{"compound": "TaVFe2P2", "space_group": "Pmn21", "method": "PBEsol+DMFT", "largest paramagnetic-state d-shell local moment at long times [μ_B]": 0.306, "largest instantaneous d-shell magnetic moment [μ_B]": 1.877, "quasiparticle mass enhancement": 1.310}
{"compound": "rhombohedral Ga3InN2Sb2", "space_group": "R3m", "system": "neutral Sb antisite on the In site, 32-atom cell", "method": "DFT (r2SCAN)", "mean density of states in a window of roughly ±0.4 eV centred on EF [states/eV per atom]": 0.200}
{"compound": "MgYAl4", "space_group": "P-3m1", "system": "Au substituting for Mg, 1 in 6", "method": "DFT (r2SCAN)", "mean density of states in a window of roughly ±0.4 eV centred on EF [states/eV per atom]": 0.406}
{"compound": "orthorhombic BiLa5Rh2", "space_group": "Fmmm", "method": "WC", "computed energy of the lowest unoccupied state relative to the highest occupied state [eV]": 0.000}
{"compound": "Ta2W2S7Te", "space_group": "P3m1", "system": "V substituting for W (next to 3 S and 3 Te), 1 in 8", "method": "HSE06+D3(BJ)", "remark": "doubtful: it includes the strain energy of another functional's geometry", "energy of substitution [eV]": -0.33}
{"compound": "cubic GaHfMn4", "space_group": "F-43m", "method": "DFT (r2SCAN)", "remark": "doubtful: the cells may be in different spin or electronic states, so their differences needn't come from the stated change", "lattice parameter a [Å]": 6.798}
{"compound": "tetragonal N2YZr(110) surface", "space_group": "P4/mmm", "system": "4.7 Å film", "method": "DFT (r2SCAN)", "remark": "doubtful", "workfunction [eV]": 2.45}
{"compound": "Ba3Sr5Mg", "space_group": "Imm2", "method": "OFR2", "remark": "doubtful: it includes the strain energy of another functional's geometry", "enthalpy of formation [eV per atom]": 0.04}